Calculated properties

compound	symmetry	case	functional	result
tetragonal BeCd2SeTe2(100)	I-4m2	10.6 Å film	r2SCAN+D3(BJ)	theoretical energy band gap 1.70 eV
tetragonal Fe5Pt2Pd2Ni(110)	P4mm	3.7 Å film	HSE06 hybrid DFT	work function φ 4.64 eV
CdBiSb	P1	-	DFT (PBEsol)	density of states within about 0.4 eV of the Fermi energy 0.416 states/eV per atom
Mg2SiO4	P-3m1	Pt substituting for Si, 1 in 6	HSE06 hybrid DFT	a-axis length 5.986 Å; unit cell dimension c 4.860 Å; relative change in mean atomic volume 3.223 %